Compound  Symmetry  System  Theory  Remark  Result  measured
LaTiGe3  P63/mmc  CB electrons  r2SCAN + spin-orbit coupling  The undoped crystal's own electrons and holes change the coefficient by 10 μV/K or more up to 10²¹ per cm³ at 300 K, up to 10²¹ at 600 K and up to 10²¹ at 900 K, and the second set's often at heavier doping and lower temperature too. Those values hang on the overlap, and on giving electrons and holes the same relaxation time. HSE06 gives these bands no gap  900 K Seebeck coefficient when doped to 1e+18 carriers per cubic centimeter -14 μV/K; 900 K Seebeck coefficient when doped to 1e+19 carriers per cubic centimeter -14 μV/K; 900 K Seebeck coefficient when doped to 1e+20 carriers per cubic centimeter -14 μV/K; 900 K Seebeck coefficient when doped to 1e+21 carriers per cubic centimeter -18 μV/K  -
ScSnF7  P21  -  DFT (r2SCAN)  signs depend on the cell's orientation  piezoelectric coefficient e34 0.04 C m⁻²; piezoelectric coefficient e36 -0.11 C m⁻²  -
monoclinic Gd2O3  C2/m  -  DFT (r2SCAN)  -  average linear thermal expansion coefficient at 300 K 8.3 ×10⁻⁶ K⁻¹; mean CLTE, 300 K to 1000 K 9.3 ×10⁻⁶ K⁻¹; fully quasi-harmonic thermal expansion coefficient at 300 K 8.6 ×10⁻⁶ K⁻¹; thermodynamic Gruneisen parameter (300 K) 1.45; (∂P/∂T)_V at 300 K 3.5 MPa/K; relative volume increase due to zero-point motion 0.59 % of volume  linear thermal expansion coefficient = 10.5 10⁻⁶/K (monoclinic, mean)
TmCrTeO6  P-31c  -  r2SCAN+U  -  upper limit of the phonon spectrum 750 cm-1; average phonon frequency ⟨ω⟩ 398 cm-1; Debye temp. (from avg. phonon frequency) 764 K; width of the widest forbidden frequency range between phonon bands 64 cm-1; zero-point energy (ZPE) 74.1 meV/atom; specific heat at constant volume at 298 K 0.365 kJ/(kg K)  -